Cl on O's site in amorphous InGaZnO4 of low density (5.24 g/cm³), Fermi level at the conduction band minimum, against ½Cl2 and ½O2 by DD-PBE0 (remark: a learned potential made the glass; not checked against measurements; some of its traps are shallow in r2SCAN, and may ionise in a larger cell) → standard deviation of the formation energy over sites, charge state -1 0.45 eV
H interstitial in amorphous In-Zn-O (In:Zn = 1:2), EF − E_CBM = 0, Δμ = 0 with respect to ½H₂ by DD-PBE0 (remark: a learned potential made the glass; not checked against measurements) → standard deviation of the formation energy over sites, charge state +1 0.22 eV
N_O in amorphous In-Zn oxide (In:Zn = 1:5), EF at the conduction band edge, referenced to half the total energies of N₂ and O₂ by DFT (r2SCAN) (remark: a learned potential made the glass; not checked against measurements, and a related check on crystals missed) → standard deviation of the formation energy over sites, charge state +1 0.36 eV, standard deviation of the formation energy over sites, charge state -1 0.19 eV
N on O's site in amorphous In-Ga-Zn oxide (In:Ga:Zn = 5:1:3), Fermi level at the conduction band minimum, against ½N2 and ½O2 by HSE06 (relaxed in HSE06) (remark: a learned potential made the glass; not checked against measurements, and a related check on crystals missed) → standard deviation of the formation energy over sites, charge state +1 0.36 eV, standard deviation of the formation energy over sites, charge state 0 0.24 eV, standard deviation of the formation energy over sites, charge state -1 0.41 eV